We ran LAK with a full core hole on r2SCAN geometries on an O atom (neighbours Zn at 1.91 Å (which has 4 O), Zn at 1.92 Å (4 O), Zn at 1.97 Å (4 O), Zn at 2.08 Å (4 O)) in amorphous InGaZnO<sub>4</sub> cooled from the melt at 270 K/ps (sample 2, generated by quenching, no defect introduced, smeared by 1 eV, energy axis anchored to the peak position measured for ZnO) (remark: such values missed their lab check; a learned potential made the glass) and found that its onset of the O K-edge absorption (where the cross-section reaches 0.25 Mb) is 532.16 eV, its centroid of the O K-edge absorption (over 528 to 548 eV) is 538.45 eV, its peak energy of the O K-edge absorption (1st of 3 peaks) is 534.6 eV, its peak energy of the O K-edge absorption (2nd of 3 peaks) is 538.0 eV and its peak energy of the O K-edge absorption (3rd of 3 peaks) is 545.6 eV.